two H at a single O vacancy site in amorphous In Zn oxide with In and Zn in the atomic ratio 2:1 / r²SCAN (remark: a learned potential made the glass; not checked against measurements; in r2SCAN it would probably ionise first at some sites) / standard deviation of the easiest single hop's barrier height over sites, for H hopping from metal to metal in charge state 0: 0.49 eV